CaCuGe2O6 [P21/c] by DFT (r2SCAN) => distance between the nearest germanium and oxygen atoms 1.71 angstrom, distance between the nearest copper and oxygen atoms 1.92 angstrom, distance between the nearest calcium and oxygen atoms 2.34 angstrom
LiMo2O3(PO4)2 [P21/m] by r2SCAN+U => distance between the nearest phosphorus and oxygen atoms 1.50 angstrom, distance between the nearest molybdenum and oxygen atoms 1.66 angstrom, distance between the nearest lithium and oxygen atoms 1.90 angstrom
Na3CmI6 [C2] by r2SCAN+rVV10 => shortest Cm–I bond length 3.09 angstrom, distance between the nearest sodium and iodine atoms 3.15 angstrom
Hf3Ru2 [P4/mmm] by DFT (r2SCAN) => distance between the nearest hafnium and ruthenium atoms 2.79 angstrom, closest Hf–Hf contact distance 3.10 angstrom
La2Pt [C2/m] by DFT (r2SCAN) => distance between the nearest lanthanum and platinum atoms 2.95 angstrom
Rb2TiSb2Se6 [C2/m] by r2SCAN+rVV10 => distance between the nearest titanium and selenium atoms 2.59 angstrom, distance between the nearest antimony and selenium atoms 2.83 angstrom, distance between the nearest rubidium and selenium atoms 3.38 angstrom
NaPuSeS [R3m] by DFT (r2SCAN) => distance between the nearest plutonium and sulfur atoms 2.82 angstrom, distance between the nearest plutonium and selenium atoms 2.93 angstrom, distance between the nearest sodium and sulfur atoms 3.00 angstrom
AgPb2Cl6 [P42/mnm] by r2SCAN+rVV10 => distance between the nearest silver and chlorine atoms 2.60 angstrom, distance between the nearest lead and chlorine atoms 2.80 angstrom
Sc4PdAg [F-43m] by DFT (r2SCAN) => distance between the nearest scandium and palladium atoms 2.70 angstrom, distance between the nearest scandium and silver atoms 2.91 angstrom
TlLaTiS4 [P21/m] by r2SCAN+rVV10 => distance between the nearest titanium and sulfur atoms 2.24 angstrom, distance between the nearest lanthanum and sulfur atoms 2.90 angstrom, distance between the nearest thallium and sulfur atoms 3.17 angstrom
CrIr8 [I4/mmm] by DFT (r2SCAN) => closest Ir–Ir contact distance 2.65 angstrom, distance between the nearest chromium and iridium atoms 2.68 angstrom
SrYCuSe3 [Pnma] by DFT (r2SCAN) => distance between the nearest copper and selenium atoms 2.44 angstrom, distance between the nearest yttrium and selenium atoms 2.85 angstrom, distance between the nearest strontium and selenium atoms 3.13 angstrom
ZnNb4Se8 [P63/mmc] by DFT (r2SCAN) => distance between the nearest niobium and selenium atoms 2.57 angstrom, distance between the nearest zinc and selenium atoms 2.62 angstrom
Zr2CoZn [P4/mmm] by DFT (r2SCAN) => distance between the nearest zirconium and cobalt atoms 2.79 angstrom, distance between the nearest zirconium and zinc atoms 2.87 angstrom
Ba2Ca3Au4 [P21/c] by DFT (r2SCAN) => closest Au–Au contact distance 2.98 angstrom, distance between the nearest calcium and gold atoms 3.07 angstrom, distance between the nearest barium and gold atoms 3.36 angstrom
C8F8 [I41/a] by r2SCAN+rVV10 => distance between the nearest carbon and fluorine atoms 1.32 angstrom, closest C–C contact distance 1.38 angstrom
Sr2Au4AlSn3 [P-4m2] by DFT (r2SCAN) => distance between the nearest gold and aluminum atoms 2.70 angstrom, distance between the nearest gold and tin atoms 2.70 angstrom, distance between the nearest strontium and tin atoms 3.49 angstrom
Ag4Zn [I4/mmm] by DFT (r2SCAN) => distance between the nearest silver and zinc atoms 2.76 angstrom, closest Ag–Ag contact distance 2.89 angstrom
PbMo2O5(SeO3)2 [P-1] by r2SCAN+rVV10 => distance between the nearest selenium and oxygen atoms 1.66 angstrom, distance between the nearest molybdenum and oxygen atoms 1.71 angstrom, distance between the nearest lead and oxygen atoms 2.56 angstrom
YIrSn [Pnma] by DFT (r2SCAN) => distance between the nearest iridium and tin atoms 2.69 angstrom, distance between the nearest yttrium and iridium atoms 2.91 angstrom
Hf2MoAl [Fm-3m] by DFT (r2SCAN) => distance between the nearest hafnium and aluminum atoms 2.89 angstrom, distance between the nearest hafnium and molybdenum atoms 2.89 angstrom
TiCu2Au2 [C2/m] by DFT (r2SCAN) => distance between the nearest copper and gold atoms 2.66 angstrom, distance between the nearest titanium and gold atoms 2.71 angstrom
Bi2FeGaO6 [Cm] by r2SCAN+U => distance between the nearest gallium and oxygen atoms 1.83 angstrom, distance between the nearest iron and oxygen atoms 1.84 angstrom, distance between the nearest bismuth and oxygen atoms 2.18 angstrom
V3W2O12 [Pbcn] by r2SCAN+U => distance between the nearest vanadium and oxygen atoms 1.72 angstrom, distance between the nearest tungsten and oxygen atoms 1.89 angstrom
HgCdCl2 [R-3m] by r2SCAN+rVV10 => distance between the nearest cadmium and chlorine atoms 2.62 angstrom, distance between the nearest mercury and chlorine atoms 3.57 angstrom
Y7Pd2Se2 [Imm2] by DFT (r2SCAN) => distance between the nearest yttrium and palladium atoms 2.84 angstrom, distance between the nearest yttrium and selenium atoms 2.99 angstrom
Al2Se3 [Cc] by r2SCAN+rVV10 => distance between the nearest aluminum and selenium atoms 2.31 angstrom
YScCr2Si2C [Cm] by DFT (r2SCAN) => distance between the nearest chromium and carbon atoms 1.89 angstrom, distance between the nearest chromium and silicon atoms 2.41 angstrom, closest Si–Si contact distance 2.42 angstrom, distance between the nearest scandium and carbon atoms 2.46 angstrom, distance between the nearest yttrium and carbon atoms 2.58 angstrom
Gd2CoSi2 [C2/m] by DFT (r2SCAN) => distance between the nearest cobalt and silicon atoms 2.35 angstrom, distance between the nearest gadolinium and silicon atoms 2.91 angstrom
Li3CeZr2S6 [C2/m] by DFT (r2SCAN) => distance between the nearest lithium and sulfur atoms 2.55 angstrom, distance between the nearest zirconium and sulfur atoms 2.62 angstrom, distance between the nearest cerium and sulfur atoms 2.79 angstrom
TbZrSb [I4/mmm] by r2SCAN+rVV10 => closest Zr–Zr contact distance 3.01 angstrom, distance between the nearest zirconium and antimony atoms 3.06 angstrom, distance between the nearest terbium and antimony atoms 3.10 angstrom
SrNi4Cu8 [I4/mmm] by DFT (r2SCAN) => closest Ni–Ni contact distance 2.37 angstrom, distance between the nearest nickel and copper atoms 2.42 angstrom, closest Cu–Cu contact distance 2.46 angstrom, distance between the nearest strontium and copper atoms 2.98 angstrom